Simulation summary

AuCuTe (C2/m, #12) by r2SCAN+rVV10 → resistivity times mean free path along worst axis 77.2 ×10⁻¹⁶ Ω m²